HSE06-D3(BJ) on r2SCAN+rVV10 geometries predicts that a vdW heterojunction of 1L PtSe2 on 1L GaSe with antiparallel AbbA-BaC stacking order (stacking written from the bottom layer up, anion sites capitalized, lattice mismatch fully accommodated by strain) (remark: not checked against measurements) has an electrostatic potential difference (vacuum above minus vacuum below) of -84.0 mV.